Calculated properties

compound & space group & functional & log moment slope with log volume & hydrostatic bulk modulus [GPa] \\
\hline
CrRh6Pt & P4/mmm & r2SCAN & 2.84 & 250 \\
Al$_{3}$PtHf$_{2}$ & R$\bar{3}$m & r2SCAN & 4.07 & 154 \\
VMn$_{2}$S$_{4}$ & P$\bar{1}$ & r2SCAN & 0.44 & 62.8 \\
ZnCu$_{2}$Sr$_{5}$ & I4/mcm & r2SCAN & -0.95 & 23.0 \\
Ti2PdZn8 & C2/m & r2SCAN & 1.57 & 112 \\
FeCo$_{2}$Ge & P4/mmm & r2SCAN & 0.43 & 198 \\
Zn$_{2}$Co$_{6}$CN & P4/mmm & r2SCAN & 1.41 & 216 \\
BaLa2MnN4 & Cmcm & r2SCAN & 0.45 & 100 \\
IrMnSr$_{2}$O$_{6}$ & I4/m & r2SCAN+U & 0.69 & 150 \\
Mn$_{3}$LaSr$_{2}$O$_{9}$ & C2/c & r2SCAN+U & 0.43 & 174 \\
La2CoRhN & P4/mmm & r2SCAN & 0.90 & 107 \\
Sr12As5N2 & C2/m & r2SCAN+rVV10 & -0.38 & 36.6 \\